crystal & space group & system & theory & lowest optical phonon at the zone centre (negative if imaginary) [cm⁻¹] & mean electronic relative permittivity & long-wavelength refractive index (mean over directions) & birefringence (extraordinary less ordinary index) \\
\hline
CaGa2B2O7 & R32 & at 2 GPa & r2SCAN meta-GGA & -80.13 & 2.588 & 1.609 & -0.044 \\